First-principles data

Sc6In2N (Fm-3m, #225) (under biaxial strain of -1.5% in the (111) plane) was studied in r²SCAN, where its lattice parameter a equals 8.945 angstrom, its crystal density equals 4.765 g/cm³, its average nearest-neighbor distance ⟨dNN⟩ equals 2.402 angstrom, its shortest Sc nearest-neighbour distance equals 2.191 angstrom, its maximum first-shell Sc–neighbour separation r_max equals 2.191 angstrom and its relative change in the (111) interplanar spacing equals 0.673 %.
Within HSE06, CuAgZnSiSe2Te2 (C2) is found to have a lattice parameter a of 8.162 angstrom, a lattice parameter b of 11.97 angstrom, a unit cell dimension c of 5.818 angstrom, a crystal density of 5.496 g/cm³, an average nearest-neighbor distance ⟨dNN⟩ of 2.454 angstrom and a β (conventional cell) of 133.9 °.
Within r²SCAN, Ga3Al3As2Sb4 (P3m1, #156) is found to have a lattice parameter a of 4.238 angstrom, a unit cell dimension c of 20.98 angstrom, a crystal density of 4.717 g/cm³, an average nearest-neighbor distance ⟨dNN⟩ of 2.565 angstrom, a shortest As nearest-neighbour distance of 2.467 angstrom and a maximum first-shell As–neighbour separation r_max of 2.560 angstrom.
PtNO2F6 (Cmmm, #65) was studied in r2SCAN+D3(BJ), where its lattice parameter a equals 6.538 angstrom, its lattice parameter b equals 6.877 angstrom, its unit cell dimension c equals 5.538 angstrom, its crystal density equals 4.736 g/cm³, its average nearest-neighbor distance ⟨dNN⟩ equals 1.672 angstrom and its shortest O nearest-neighbour distance equals 1.131 angstrom.
Li3AgF6 (R3, #146) was studied in r²SCAN, where its lattice parameter a equals 5.082 angstrom, its unit cell dimension c equals 13.83 angstrom, its crystal density equals 3.907 g/cm³ and its average nearest-neighbor distance ⟨dNN⟩ equals 1.950 angstrom.
BaNa2GeSSe3 (Cm, #8) (under biaxial strain of +2% in the (001) plane) was studied in HSE06, where its lattice parameter a equals 8.231 angstrom, its lattice parameter b equals 11.01 angstrom, its unit cell dimension c equals 6.410 angstrom, its crystal density equals 3.888 g/cm³, its average nearest-neighbor distance ⟨dNN⟩ equals 2.545 angstrom and its shortest Se nearest-neighbour distance equals 2.356 angstrom.
Within r²SCAN, ZrAuIn (F-43m, #216) is found to have a lattice parameter a of 6.470 angstrom, a crystal density of 9.884 g/cm³ and an average nearest-neighbor distance ⟨dNN⟩ of 2.802 angstrom.
GdNiO2 (P4/mmm) (at 8 GPa) was studied in PBEsol, where its lattice parameter a equals 3.776 angstrom, its unit cell dimension c equals 3.093 angstrom, its crystal density equals 9.334 g/cm³, its average nearest-neighbor distance ⟨dNN⟩ equals 2.026 angstrom, its shortest Ni nearest-neighbour distance equals 1.888 angstrom and its maximum first-shell Ni–neighbour separation r_max equals 1.888 angstrom.
PbSrHf2O6 (P4/mmm, #123) (at p = 6 GPa) was studied in r²SCAN, where its lattice parameter a equals 4.069 angstrom, its unit cell dimension c equals 8.142 angstrom, its crystal density equals 9.211 g/cm³, its average nearest-neighbor distance ⟨dNN⟩ equals 2.199 angstrom and its average Hf-site bond length (6 nearest neighbors) equals 2.035 angstrom.
Within r²SCAN, Ti2V4Pd3 (Fmm2, #42) is found to have a lattice parameter a of 4.358 angstrom, a lattice parameter b of 13.06 angstrom, a unit cell dimension c of 9.219 angstrom, a crystal density of 7.830 g/cm³, an average nearest-neighbor distance ⟨dNN⟩ of 2.573 angstrom and a shortest V nearest-neighbour distance of 2.503 angstrom.
Within HSE06, aluminum(II) oxide (AlO) (Imm2, #44) (under biaxial strain of -1% in the (010) plane) is found to have a lattice parameter a of 2.924 angstrom, a lattice parameter b of 8.341 angstrom, a unit cell dimension c of 4.721 angstrom, a crystal density of 2.480 g/cm³, an average nearest-neighbor distance ⟨dNN⟩ of 1.801 angstrom and a shortest Al nearest-neighbour distance of 1.801 angstrom.
Y6AgIn5 (Cmmm, #65) was studied in r²SCAN, where its lattice parameter a equals 5.303 angstrom, its lattice parameter b equals 15.92 angstrom, its unit cell dimension c equals 7.431 angstrom, its crystal density equals 6.432 g/cm³, its average nearest-neighbor distance ⟨dNN⟩ equals 3.203 angstrom and its shortest Y nearest-neighbour distance equals 3.178 angstrom.